[DFT-PBEsol] MgLuAu2Zn2 (space group P-3m1): density of states within about 0.4 eV of the Fermi energy = 0.416 states/eV per atom
[r²SCAN+D3(BJ)] InSb₂Te₄, two-dimensional crystal, bilayer, one layer rotated by 180°, Te over deeper-lying Te: interlayer binding energy Eb of the two sheets = 0.367 J/m²